Computed values

Crystal & Symmetry & Case & Functional & Remark & Result \\
\hline
In$_{3}$GaTeSe$_{3}$ & P3m1 & Si substituting for Ga, 1-in-4 replacement & PBE+D3(BJ) & doubtful & net spin moment of the cell 0.333 μB; largest spin moment on one atom 0.029 μB \\
SiC$_{3}$ & R3m & neutral missing C atom (next to 3 C and 1 Si), -0.75% biaxial strain in the (0001) plane (cubic {111}), 28-atom supercell & TPSS & doubtful: the moment doesn't fit the electron count, so bands are partly filled on this k-mesh & net spin moment of the cell 1.488 μB; largest spin moment on one atom 0.163 μB \\
Mg$_{3}$Al$_{2}$N$_{4}$ & C2/c & Na substituting for Mg (12-fold site), dopant: Na, 8.33% & hybrid DFT (HSE06) & doubtful & net spin moment of the cell 0.982 μB \\
MgAl$_{2}$SiO$_{6}$ & P$\bar{3}$m1 & neutral Mg-on-Al antisite defect, 40-atom simulation cell & hybrid DFT (HSE06) & doubtful & net spin moment of the cell 0.000 μB; largest spin moment on one atom 0.000 μB \\
Hf3S5Se & P3m1 & P substituting for S (site 5 of 5), 1 in 20 & PBE+D3(BJ) & doubtful & net spin moment of the cell 0.283 μB; largest spin moment on one atom 0.037 μB \\
GeBi$_{2}$Te$_{4}$ & - & Br substituting for Te (3-fold site) in a sheet, 1-in-16 replacement & DFT (PBE) & doubtful: the moment doesn't fit the electron count, so bands are partly filled on this k-mesh & net spin moment of the cell 0.764 μB; largest spin moment on one atom 0.031 μB \\
GeSi$_{2}$N$_{4}$ & I$\bar{4}$2d & neutral missing Si atom, 28-atom simulation cell & DFT-LDA & - & net spin moment of the cell 4 μB; largest spin moment on one atom 0.712 μB \\
ZrO$_{2}$ & P4$_{2}$/nmc & vanadium substituting for Zr, 1-in-8 replacement & DFT (PBE) & - & net spin moment of the cell 1 μB; largest spin moment on one atom 0.935 μB \\
SnGe$_{3}$Si$_{2}$N$_{8}$ & Pm & neutral missing Ge atom (site 3 of 3), 28-atom simulation cell & AM05 & doubtful: the moment doesn't fit the electron count, so bands are partly filled on this k-mesh & net spin moment of the cell 3.682 μB; largest spin moment on one atom 0.667 μB \\
InTe & - & Sb substituting for Te in a sheet, 1-in-18 replacement & DFT (PBE) & doubtful: the moment doesn't fit the electron count, so bands are partly filled on this k-mesh & net spin moment of the cell 0.505 μB; largest spin moment on one atom 0.072 μB \\
ScIn$_{2}$Al$_{3}$N$_{6}$ & P31m & neutral missing Al atom, 36-atom simulation cell & DFT (PBEsol) & - & net spin moment of the cell 3 μB \\
Li$_{3}$Bi & P6$_{3}$/mmc & neutral missing Bi atom, 24-atom simulation cell & DFT (r2SCAN) & doubtful: the moment doesn't fit the electron count, so bands are partly filled on this k-mesh & net spin moment of the cell 0.852 μB; largest spin moment on one atom 0.021 μB \\
defect chalcopyrite CdAl2Se4 & I-4 & neutral Al vacancy (site 1 of 2), 35-atom cell & DFT (r2SCAN) & - & net spin moment of the cell 0.999 μB; largest spin moment on one atom 0.286 μB \\
GaAlAs$_{2}$ & P3m1 & Ge substituting for Ga (site 2 of 3), 1-in-9 replacement & DFT (PBEsol) & doubtful & net spin moment of the cell 0.245 μB; largest spin moment on one atom 0.032 μB \\
CsAlO$_{2}$ & Fd$\bar{3}$m & Zn substituting for Al, 1-in-8 replacement & MS2 & - & net spin moment of the cell 1 μB; largest spin moment on one atom 0.125 μB \\
Ge$_{3}$Si$_{3}$N$_{8}$ & P$\bar{6}$ & O substituting for N (next to 3 Si), 1-in-16 replacement & DFT (PBEsol) & doubtful & net spin moment of the cell 0.126 μB; largest spin moment on one atom 0.005 μB \\
HfZrSi$_{2}$O$_{8}$ & I$\bar{4}$m2 & Al substituting for Si (site 2 of 2), 1-in-6 replacement & DFT (PBE) & doubtful: the moment doesn't fit the electron count, so bands are partly filled on this k-mesh & net spin moment of the cell 0.753 μB; largest spin moment on one atom 0.075 μB \\
NaScNCl & R3m & neutral Sc-on-Na antisite, 52-atom cell & DFT (r2SCAN) & - & net spin moment of the cell 2 μB; largest spin moment on one atom 0.365 μB \\
zinc-blende ScN & F$\bar{4}$3m & Pb substituting for Sc, 1-in-16 replacement & DFT (PBEsol) & - & net spin moment of the cell 1 μB; largest spin moment on one atom 0.134 μB \\
Mg2AsI & P3m1 & neutral I vacancy, 36-atom cell & mBJ & - & net spin moment of the cell 1 μB; largest spin moment on one atom 0.070 μB \\
Al2PAs & R3m & neutral As interstitial, 28-atom cell & DFT-LDA & doubtful & net spin moment of the cell 0.074 μB; largest spin moment on one atom 0.011 μB \\
Na$_{2}$LiGaAs$_{2}$ & Cmce & Sn substituting for As (site 1 of 2), 1-in-8 replacement & DFT (PBE) & doubtful: the moment doesn't fit the electron count, so bands are partly filled on this k-mesh & net spin moment of the cell 0.790 μB; largest spin moment on one atom 0.109 μB \\
WO3 & Pm-3m & neutral W vacancy, 32-atom cell & vdW-DF & - & net spin moment of the cell 6 μB; largest spin moment on one atom 0.799 μB \\
ScAl2N3 & P63mc & neutral Sc interstitial, 48-atom cell & r2SCAN+rVV10 & - & net spin moment of the cell 1 μB; largest spin moment on one atom 0.332 μB \\
spinel Zn$_{2}$SnO$_{4}$ & - & neutral Zn-on-Sn antisite defect, 28-atom simulation cell & BLYP+U & doubtful: the moment doesn't fit the electron count, so bands are partly filled on this k-mesh & net spin moment of the cell 1.131 μB; largest spin moment on one atom 0.121 μB \\
Th$_{2}$CeO$_{6}$ & Immm & neutral missing O atom (next to 2 Ce and 2 Th), 36-atom simulation cell & DFT (PBEsol) & - & net spin moment of the cell 2 μB; largest spin moment on one atom 0.486 μB \\
ScYSi2O7 & C2 & neutral Si vacancy, 33-atom cell & DFT (r2SCAN) & - & net spin moment of the cell 4 μB; largest spin moment on one atom 1.016 μB \\
Sr$_{2}$ZrTiO$_{6}$ & I4/m & neutral missing Sr atom, 40-atom simulation cell & DFT (PBE) & doubtful & net spin moment of the cell 0.469 μB; largest spin moment on one atom 0.031 μB \\
Al$_{3}$GaO$_{6}$ & R3 & Cd substituting for Ga, 1-in-4 replacement & DFT (r2SCAN) & - & net spin moment of the cell 1 μB; largest spin moment on one atom 0.115 μB \\
TiNbO4 & I-4m2 & Hf substituting for Ti, 1 in 5 & hybrid DFT (HSE06) & - & net spin moment of the cell 3.911 μB; largest spin moment on one atom 0.575 μB \\
β-Si$_{3}$N$_{4}$ & - & C substituting for N (site 2 of 2), 1-in-16 replacement & SCAN & - & net spin moment of the cell 1 μB; largest spin moment on one atom 0.394 μB \\
C & Fmmm & N substituting for C, 1 in 48 & DFT-LDA & doubtful & net spin moment of the cell 0.215 μB; largest spin moment on one atom 0.025 μB \\